Simulation summary

Cd4SeSPo2 (space group I-4) was studied in rVV10, where its formation energy per atom equals -0.4 eV atom⁻¹. Within DFT (LDA), K2ScTlI6 (space group R3) is found to have a formation energy per atom of -1.5 eV atom⁻¹. RbKCaPbO4 (space group P2/m) was studied in DFT-PBEsol, where its formation energy per atom equals -1.7 eV atom⁻¹. AgHg2GaTe4 (space group I-42m) was studied in DFT-PBEsol, where its formation energy per atom equals -0.2 eV atom⁻¹. Ti2IrCu5 (space group C222) was studied in DFT-HSE06 (remark: doubtful: it includes the strain energy of another functional's geometry), where its formation energy per atom equals -0.2 eV atom⁻¹. Within SCAN, TiFeB2 (space group Amm2) (remark: doubtful: it includes the strain energy of another functional's geometry) is found to have a formation energy per atom of -0.6 eV atom⁻¹. Within DFT-r2SCAN, In5Ga2Sb7 (space group I-4m2) is found to have a formation energy per atom of -0.2 eV atom⁻¹. Within DFT-HSE06, ReIr3 (space group P63/mmc) (remark: doubtful: it includes the strain energy of another functional's geometry) is found to have a formation energy per atom of -0.2 eV atom⁻¹. Cs2PtS2 (space group Immm) was studied in PET-OMAD-S (machine-learned potential), where its formation energy per atom equals -1.0 eV atom⁻¹. YLiAu4 (space group R3m) was studied in PET-MAD-S 1.6 (machine-learned potential), where its formation energy per atom equals -0.6 eV atom⁻¹. ZnHfN2 (space group P3m1) was studied in DFT-PBEsol, where its formation energy per atom equals -1.1 eV atom⁻¹. Within RPA@r2SCAN, Mn2AlGe (space group I4mm) is found to have a formation energy per atom of -0.2 eV atom⁻¹. Within DFT-HSE06, Ba3GaO5 (space group I4/mcm) is found to have a formation energy per atom of -2.2 eV atom⁻¹. HfRu2Sb (space group P4/mmm) was studied in DFT-PBEsol, where its formation energy per atom equals -0.4 eV atom⁻¹. Within rMS-RPBEl, Mg3SnO (space group Pm-3m) is found to have a formation energy per atom of -1.0 eV atom⁻¹. Within AM05, BaAgAl2 (space group R-3m) is found to have a formation energy per atom of -0.2 eV atom⁻¹.